{"compound": "cubic diamond (carbon)", "system": "Sn–N complex (Sn_C–N_C), charge 0, spin 1/2, about Cs symmetry, nucleus: C with 4 C at 1.49 to 1.56 Å, 1.49 Å from the atom with the most spin, mean of 2 alike", "method": "HSE", "isotropic ¹³C hyperfine coupling a [MHz]": -25.5, "axial ¹³C hyperfine coupling b (A∥ = a + 2b) [MHz]": 1.19, "net spin on the atom (in its Voronoi cell) [electrons]": 0.000, "net s spin on the atom (in its PAW sphere) [electrons]": -0.004, "net p spin on the atom (in its PAW sphere) [electrons]": -0.015}
{"compound": "4H-silicon carbide", "system": "Be–B complex (Be_Si–B_C), 4H polytype, charge 0, spin 1/2, on the hexagonal site of Si and the quasi-cubic site of C, about Cs symmetry, nucleus: C with 1 Be at 1.82 Å and 3 Si at 1.86 to 1.88 Å, 3.19 Å from the atom with the most spin, mean of 2 alike", "method": "DD-PBE0 on HSE06 geometries", "remark": "this charge is never the stable one; probably depends on the cell's size", "isotropic ¹³C hyperfine coupling a [MHz]": 8.53, "axial ¹³C hyperfine coupling b (A∥ = a + 2b) [MHz]": 7.70, "net spin on the atom (in its Voronoi cell) [electrons]": 0.072}